With PBEsol+DMFT, we obtain for Hf3Fe2Cu (P4/mmm) a maximum dynamically screened moment of a d shell in the paramagnetic state of 0.227 μB, a maximum equal-time d-shell moment of 1.675 μB and a quasiparticle mass enhancement 1/Z of 1.176. Calculations on a (110)-oriented surface of Ce-Al compound CeAl (Cmcm) (8.6 Å thick film) with PBEsol+SOC yield a magnetization M of 0.41 Bohr magnetons per atom. With rev-vdW-DF2, we obtain for a (100)-oriented surface of Pd-Cu-In compound Pd8Cu2In (C2/m) (13.2 Å thick film) a work function φ of 5.02 eV. With PBEsol+D3(BJ), we obtain for a neutral Ga vacancy (VGa) in InGaAl2N4 (indium gallium aluminum nitride) (I-42m) (supercell of 32 atoms) a M_tot per cell of 3 μB and a maximum spin magnetic moment on a single atom of 0.237 μB.